Simulation summary

pristine NiAl (110) facet, surface Al atom (bonded to 6 Ni and 2 Al, and to N of the adsorbate; 0.4 Å above the adsorbate-free surface's top heavy atom; one of 2 alike) beside intact adsorbed Zr(NMe2)4, at a coverage of 1.08/nm² by r2SCAN ΔSCF on r2SCAN+rVV10 geometries (remark: its lab check passed, but had no case like this) → core-level Al 2p3/2 binding-energy shift (relative to the substrate's own line) 0.19 eV, initial-state part of the Al 2p3/2 shift (relative to the substrate's own line) 0.24 eV, final-state (screening) part of the Al 2p3/2 shift (relative to the substrate's own line) -0.05 eV
bare α-Al₂O₃ (0001) substrate, surface Al atom (bonded to 3 O, and to N of the adsorbate; 0.3 Å above the adsorbate-free surface's top heavy atom; one of 2 alike) beside reacted Ta(NMe2)5 (split into C8H24N4Ta (on Al and O) and C2H6N (on Al)), at a coverage of 0.73/nm² by HSE06 ΔSCF on r2SCAN+rVV10 geometries (remark: its lab check passed, but had no case like this; other products may be lower) → core-level Al 2p3/2 binding-energy shift (relative to the substrate's own line) -0.66 eV
AlN(0001), with three F for every four top Al atoms, Al atom (in AlCl2; bonded to 2 Cl, and to 2 F of the surface) of reacted AlCl3 (split into AlCl2 (on Al and F) and Cl (on Al)), coverage 1.00 per nm² by PBEsol ΔSCF on r2SCAN+rVV10 geometries (remark: not checked against measurements; the slab has an unscreened polarization field; other products may be lower) → core-level Al 2p3/2 binding-energy shift (relative to Al bonded to 3 Cl in gaseous AlCl3) -0.13 eV
β-Si3N4(0001) with 6.0 NH2 and 6.0 NH per nm², Al atom (in C3H9AlNO; bonded to O and N, and to 3 N of the surface) of the adsorbed product of the step N-AlMe(OiPr)* + NH3 → N-Al(NH2)(OiPr)* + CH4 (earlier: AlMe2(OiPr) monomer binds at N-H and loses Me as CH4), coverage 0.67 per nm² by HSE06 ΔSCF on r2SCAN+rVV10 geometries (remark: not checked against measurements; the product may have lower forms) → core-level Al 2p3/2 binding-energy shift (relative to Al bonded to O and 2 C in gaseous AlMe2(OiPr)) -2.02 eV
(111)-oriented CoSi₂ with a bare surface ending in the atomic planes Si, Co, Si, Al atom (in CH3Al; bonded to C, and to 3 Si and 3 Co of the surface) of reacted AlMe3 (split into CH3Al (on Co and Si) and 2 × CH3 (on Si)), at a coverage of 0.91/nm² by PBEsol ΔSCF on r2SCAN+rVV10 geometries (remark: not checked against measurements; other products may be lower) → core-level Al 2p3/2 binding-energy shift (relative to Al bonded to 3 C in gaseous AlMe3, after adding the adsorbate-free surface's work function) -1.45 eV
dried a-SiO₂ with strained, exposed Si atoms and 1.4 free OH groups per nm², Al atom (in CH3AlCl; bonded to C and Cl, and to O of the surface) of reacted AlMe2Cl (split into CH3AlCl (on O) and CH3 (on Si)), at a coverage of 0.69/nm² by HSE06 ΔSCF on r2SCAN+rVV10 geometries (remark: not checked against measurements; one small patch, and a learned potential made the glass; the surface is metastable, as it has a lower form; other products may be lower) → core-level Al 2p3/2 binding-energy shift (relative to Al bonded to 2 C and Cl in gaseous AlMe2Cl) 0.47 eV
gaseous chlorodimethylaluminium dimer ([AlMe2Cl]2), Al atom (bonded to 2 C and 2 Cl; one of 2 alike), isolated molecule by RPBE ΔSCF on r2SCAN+rVV10 geometries (remark: its lab check passed, but lacked some of these elements) → core-level Al 2p3/2 binding-energy shift (relative to Al bonded to 3 Cl in gaseous AlCl3) -2.46 eV
pristine RuAl (110) facet, surface Al atom (bonded to 6 Ru and 2 Al, and to F of the adsorbate; 0.2 Å above the adsorbate-free surface's top heavy atom; one of 2 alike) beside intact adsorbed SiF4, at a coverage of 1.00/nm² by PBEsol ΔSCF on r2SCAN+rVV10 geometries (remark: its lab check passed, but had no case like this; partly dissociated, with a bond stretched by over 18%; at best metastable, as a reacted form is lower) → core-level Al 2p3/2 binding-energy shift (relative to the substrate's own line) 0.73 eV
Si(100)-(2×1), with one Cl on each dimer atom, Al atom (in C4H10AlO; bonded to O and C, and to Cl of the surface) of reacted AlMe2(OiPr) (split into C4H10AlClO (with Cl from the slab, with no bond to the surface) and CH3 (on Si)), coverage 0.85 per nm² by r2SCAN ΔSCF on r2SCAN+rVV10 geometries (remark: not checked against measurements; other products may be lower) → core-level Al 2p3/2 binding-energy shift (relative to Al bonded to O and 2 C in gaseous AlMe2(OiPr)) 0.14 eV, initial-state part of the Al 2p3/2 shift (relative to Al bonded to O and 2 C in gaseous AlMe2(OiPr)) 1.26 eV, final-state (screening) part of the Al 2p3/2 shift (relative to Al bonded to O and 2 C in gaseous AlMe2(OiPr)) -1.12 eV